Computed values

Ge substituting for As in a sheet of AsP (6.25% Ge) was studied in DFT (LDA), where its ionization energy equals 5.39 eV.
Within DFT-r2SCAN, the (1 1 0) surface plane of ZnCu2GeS2Se2 in Pmn21 (film thickness 10.0 Å) is found to have an ionization energy of 5.04 eV.
Within HSEsol, the (0 1 0) surface plane of PtNa2S2 in Immm (film thickness 9.9 Å) is found to have an ionization energy of 5.36 eV.
Within DFT-PBEsol, the (11-20) surface plane of CaGeO3 in R-3 (film thickness 5.2 Å) is found to have an ionization energy of 6.14 eV.
The (010) surface of In2AlSb3 in Imm2 (6.8 Å film) was studied in DFT-r2SCAN, where its ionization energy equals 4.89 eV.
A nanosheet of InSiTe3 was studied in DFT (LDA), where its ionization energy equals 5.47 eV.
Within DFT-PBEsol, Zr substituting for Hf (next to 6 S) in a sheet of Hf2SnS5Se (1 in 6) is found to have an ionization energy of 6.23 eV.
Within HSE06+D3, a nanosheet of BiSeBr in P3m1 (4 ML) (remark: doubtful) is found to have an ionization energy of 5.60 eV.
The (0 1 0) surface plane of CsBr3 in Pnma (film thickness 16.4 Å) was studied in HISS+SOC, where its ionization energy equals 7.13 eV.
The (1 0 0) surface plane of NiCs2Br5 in I4mm (film thickness 18.8 Å) was studied in HISS, where its ionization energy equals 7.23 eV.
The (0 1 0) surface plane of Au2Rb4O in C2/m (film thickness 8.7 Å) was studied in r2SCAN+D3(BJ), where its ionization energy equals 2.57 eV.
Within TASK, the (0 1 0) surface plane of NbAlO4 in P21212 (film thickness 9.9 Å) is found to have an ionization energy of 6.72 eV.